DFT results

Task: estimate the r2SCAN on HSE06 geometries result for a defect pair of an interstitial copper atom and a magnesium dopant on an aluminum site in α-alumina (q = -1, S = 1/2, approximately C3 symmetry) (remark: this charge is never the stable one).
Answer: spin population summed over all Al atoms 0.32 electrons, spin population summed over all Cu atoms 0.22 electrons, spin population summed over all Mg atoms 0.00 electrons and spin population summed over all O atoms 0.46 electrons